First-principles data

Task: estimate the HSE06-D3(BJ)//r2SCAN+rVV10 with a ωB97M-V cluster correction result for the etch step (*Ge)(*GeH)GeF2 + H2O(g) → (*GeH)GeF2(OH) + *GeH (H2O breaking the Ge-Ge back bond; once the site has reacted with 1 HF) on Ge(110), with one H on each top Ge atom (1.36 nm² cell) (remark: r2SCAN+rVV10 missed its lab check on barriers; a higher saddle may lie on the way; the saddle covers only part of the step).
Answer: ΔE‡ relative to the adsorbed reactants 1.14 eV, TS energy relative to isolated reactants 0.95 eV, reverse activation energy 1.25 eV and overall barrier height (largest energy of any state relative to any preceding state) 1.14 eV

Q: What does HSE06-D3(BJ)//r2SCAN+rVV10 give for the reaction OH* + AcOH → OAc* + H2O (surface group's replacement) on (101) face of α-cristobalite (SiO2) bearing 4.9 single silanols (≡Si–OH) per square nanometre (calculated in a cell of 1.63 square nanometers) (remark: not checked against measurements)?
A: The barrier height ΔE‡ referenced to the adsorbed reactant state is 1.27 eV, the TS energy relative to isolated reactants is 0.32 eV and the reverse activation barrier Ea,r with respect to the adsorbed products is 0.80 eV.